Simulation summary

amorphous InGaZnO4 with 6.9 OH per nm², reaction O-Sn(OMe)3* + H2O → O-Sn(OH)(OMe)2* + MeOH (co-reactant's ligand exchange; following O-H* + Sn(OMe)4 → O-Sn(OMe)3* + MeOH; the grafted Sn is bonded to one O and one OH of the surface), 1.16 nm² cell
functional: r2SCAN+rVV10
remark: one patch of a glass that a learned potential made
length of the new Sn-O bond in the product: 2.09 Å

gaseous TiFCl2⁺, singlet, cation of: dichlorofluorotitanium
functional: ωB97X-D3(BJ)
zero-point energy: 0.151 eV